Calculated properties

According to r²SCAN, the (10-11) face of CoFe2Lu [R-3m] has a work function of 3.29 eV.
At the r²SCAN level, the (1-30) face of Cu8Li3 [P-1] shows a work function of 3.75 eV.
At the r²SCAN level, the (11-20) face of Cu2OsHf3 [P-3m1] shows a work function of 4.12 eV.
According to r²SCAN, the (20-1) face of AlCoCe [C2/m] (spin-unpolarized) has a work function of 2.46 eV.
According to r²SCAN, the (151) face of Ir5Mo [Cmmm] has a work function of 5.08 eV.
According to r2SCAN+U, the (100) surface of CuCrTeO6 [Pnn2] has a work function of 6.80 eV.
According to r2SCAN+rVV10, the (201) surface of YB4 [P4/mbm] has a work function of 3.70 eV. Experiment gives YB4 (phase not stated) a work function of 3.45 eV (1890 K, effective work function, approximate, thermionic emission).
According to r2SCAN+rVV10, the (30-31) face of Ti2Zr [P6/mmm] has a work function of 3.30 eV.
At the r²SCAN level, the (310) face of Al4Ni2Sc3 [Cmcm] shows a work function of 3.53 eV.
At the r²SCAN level, the (110) face of Pb2CoLa6 [Fm-3m] (spin-unpolarized) shows a work function of 2.33 eV.
According to r2SCAN+rVV10, the (102) face of Bi2SnZn [I-42d] has a work function of 4.29 eV.
According to r²SCAN, the (11-2) surface of V4Al5 [C2/m] has a work function of 4.32 eV.